* cubic Ti₄Rh₄As₃P (P4̄3m): PET-OMAD-S (machine-learned potential) bulk modulus B 166 GPa
* (010) monoclinic AgBi₂Se₃Cl surface (P2₁/m), 6.1 Å film: hybrid DFT (HSE06) (remark: doubtful: it includes the strain energy of another functional's geometry) surface energy γ 0.38 J m-2
* (001) monoclinic CuBiO₃ surface (P2₁/c), 8.4 Å film: r2SCAN+D3(BJ)-ATM surface energy γ 0.50 J m-2
* rhombohedral LaZnSbS (R3̄m), Te replacing Sb, 1 in 8: MACE-MPA-0 (machine-learned potential) ΔE_sub -0.61 eV